DFT results

According to DFT-LDA, Nb2CN (Pmmn) has an E_f of -1.05 eV per atom.

At the MS2 level, cuprous aluminum chloride (CuAlCl4) (No. 82) (remark: doubtful: it includes the strain energy of another functional's geometry) shows an E_f of -1.22 eV per atom.